DFT results

I₂Si in Pnma / r²SCAN+rVV10 / bulk modulus 13 GPa